Calculated properties

According to transition-state theory on optB88-vdW//r²SCAN+rVV10, the reaction MoOCl4 → MoCl4* + O* (in which further bonds part too) on TiN(111) capped with a complete F layer in place of the next N layer (A = 0.93 nm², P = 10 Pa) (remark: r2SCAN+rVV10 missed its lab check on sticking probabilities; a structure isn't fully relaxed; includes a rearrangement of the surface; its electronic state is in doubt; other bonds change too; the path was followed in a higher electronic state; the saddle may be that of another motion) has an Arrhenius activation energy at 250 °C, relative to the adsorbed state of 0.36 eV and a log10 of the rate constant from the adsorbed state in s⁻¹ at 250 °C of 9.2.

According to transition-state theory on ωB97M-V//r²SCAN+rVV10, the reaction Ge-H* + aniline → Ge-NHPh* + H2 on Ge(100)-(2×1) with two H per dimer, one on each dimer atom (A = 1.28 nm², P = 10 Pa) (remark: r2SCAN+rVV10 missed its lab check on sticking probabilities; a lower path may exist; with estimated vibrations) has an Arrhenius activation energy at 250 °C, relative to the adsorbed state of 2.24 eV, a log10 of the rate constant from the adsorbed state in s⁻¹ at 250 °C of -10.2, a decadic logarithm of the reverse reaction rate constant, k in s⁻¹, at 250 °C of -5.4 and a log10 of the probability of reaction per gas-surface collision at 250 °C of -22.9.

At the transition-state theory on optB88-vdW//r²SCAN+rVV10 level, the reaction Cl* + PH2(tBu) → PH(tBu)* + HCl (PH2(tBu) = (tert-butyl)phosphine) on Si0.5Ge0.5(100)-(2×1), with one Cl on each dimer atom (1.22 nm² cell, gas at 10 Pa) (remark: r2SCAN+rVV10 missed its lab check on sticking probabilities; a lower, reacted state exists; one random arrangement of the alloy) shows an Arrhenius activation energy at 250 °C, relative to the adsorbed state of 0.72 eV, a log10 of the rate constant from the adsorbed state in s⁻¹ at 250 °C of 6.5, a decadic logarithm of the reverse reaction rate constant, k in s⁻¹, at 250 °C of 12.8 and a log10 of the probability of reaction per gas-surface collision at 250 °C of -8.2.

According to transition-state theory on r²SCAN+rVV10, the reaction OH* + Si(OH)(OtBu)3 → C12H27O4Si* + H2O (Si(OH)(OtBu)3 = tris(tert-butoxy)(hydroxy)silane) at a full inhibitor layer of (dimethylamino)trimethylsilane (bound by SiMe3(NMe2) + H* → SiC3H9* + C2H7N; 0.7 per nm²) on methylated amorphous SiO2 with 2.8 Si-CH3/nm² and 1.4 OH/nm² (model of SiOCH) (A = 1.45 nm², P = 10 Pa) (remark: not checked against measurements; one patch of a glass that a learned potential made; the slab may have a lower form; with estimated vibrations) has an Arrhenius activation energy at 250 °C, relative to the adsorbed state of 1.74 eV, a log₁₀ of the Arrhenius prefactor for the surface reaction starting from the adsorbed state, in s⁻¹, at 250 °C of 12.1, a log10 of the rate constant from the adsorbed state in s⁻¹ at 250 °C of -4.6, a decadic logarithm of the reverse reaction rate constant, k in s⁻¹, at 250 °C of 9.5 and a log10 of the probability of reaction per gas-surface collision at 250 °C of -16.4.

At the transition-state theory on r²SCAN+rVV10 level, the reaction [C4H9S]* + W(CO)6 → [C4H9S]W(CO)5* + CO at a full inhibitor layer of butanethiol (bound by BuSH → C4H9S* + ½ H2; 6.1 per nm²), less one molecule per cell, on pristine W(110) (A = 1.48 nm², P = 10 Pa) (remark: not checked against measurements; from a constrained structure, not a true saddle; the reference layer relaxed to a lower form; the top may be a constrained point on the way into the layer; with estimated vibrations) shows an Arrhenius activation energy at 250 °C, relative to the adsorbed state of 1.73 eV, a log₁₀ of the Arrhenius prefactor for the surface reaction starting from the adsorbed state, in s⁻¹, at 250 °C of 9.1, a log10 of the rate constant from the adsorbed state in s⁻¹ at 250 °C of -7.5 and a log10 of the probability of reaction per gas-surface collision at 250 °C of -19.8.

At the transition-state theory on optB88-vdW//r²SCAN+rVV10 level, the reaction C2H5O* + H2 → EtOH + H* at a full inhibitor layer of ethanol (bound by EtOH + OH* → C2H5O* + H2O; 4.5 per nm²) on hydroxylated monoclinic ZrO2(-111), with 4.5 bridging OH per nm² (1.33 nm² cell, gas at 10 Pa) (remark: r2SCAN+rVV10 missed its lab check on layers' densities and losses) shows an Arrhenius activation energy at 250 °C, relative to the adsorbed state of 1.40 eV, a log10 of the rate constant from the adsorbed state in s⁻¹ at 250 °C of -2.5, a decadic logarithm of the reverse reaction rate constant, k in s⁻¹, at 250 °C of 10.1, an Arrhenius activation energy of the gaseous product's desorption step, 250 °C of 1.02 eV, a log10(k_des/s⁻¹) of the gaseous product at 250 °C of 7.0 and a log10 of the probability of reaction per gas-surface collision at 250 °C of -18.7.

At the transition-state theory on rev-vdW-DF2//r²SCAN+rVV10 level, the reaction CoCp2 → C10H9Co* + H* (by C-H scission; CoCp2 = bis(cyclopentadienyl)cobalt) at a full inhibitor layer of bis(dimethylamino)dimethylsilane (bound by SiMe2(NMe2)2 → SiC6H17N2* + ½ H2; 1.9 per nm²), less one molecule per cell, on pristine Ru(0001) (A = 1.57 nm², P = 10 Pa) (remark: not checked against measurements; with estimated vibrations) shows an Arrhenius activation energy at 250 °C, relative to the adsorbed state of 0.15 eV, a log10 of the rate constant from the adsorbed state in s⁻¹ at 250 °C of 11.6, a decadic logarithm of the reverse reaction rate constant, k in s⁻¹, at 250 °C of 5.9 and a log10 of the probability of reaction per gas-surface collision at 250 °C of 0.0.

According to transition-state theory on r²SCAN+rVV10, the reaction Cu(dmap)2 → Cu(dmap)* + dmap* (Cu(dmap)2 = bis(1-dimethylamino-2-propoxo)copper) on pristine Cu(111) (A = 1.48 nm², P = 10 Pa) (remark: this method missed its lab check on sticking probabilities; a higher saddle may lie on the way; a lower, reacted state exists) has an Arrhenius activation energy at 250 °C, relative to the adsorbed state of 0.49 eV, a log₁₀ of the Arrhenius prefactor for the surface reaction starting from the adsorbed state, in s⁻¹, at 250 °C of 12.9, a log10 of the rate constant from the adsorbed state in s⁻¹ at 250 °C of 8.1, a decadic logarithm of the reverse reaction rate constant, k in s⁻¹, at 250 °C of 4.4 and a log10 of the site-normalized forward reaction rate in s⁻¹ at 250 °C, treating the reaction as irreversible of 4.1.